Calculated properties

Within SCAN+rVV10, tetragonal Zn<sub>4</sub>Ag<sub>4</sub>Au(110) in I4/mmm, #139 (18.6 Å thick) (remark: doubtful: it includes the strain energy of another functional's geometry) is found to have a surface energy of 1.25 J/m². Within HSE, Ir-site Mo in L10 IrV (substitution level 1/16) is found to have a substitution energy of 0.74 eV. Within HSE, a neutral Cd-on-Hg antisite (site 1 of 3) in MgCdHg6S8 in P-42m (32-atom cell) is found to have a mean outward shift of the defect site's first shell of neighbours of -0.014 Å and a largest shift of a host atom of 0.014 Å. Within r2SCAN+SOC, orthorhombic Pt<sub>2</sub>Pd<sub>4</sub>Ge<sub>3</sub> in Amm2, #38 (remark: doubtful: the cell and its end members may not have kept one structure) is found to have an energy of mixing from Pt2Ge and Pd2Ge in the P-62m structure of -42.77 meV/atom.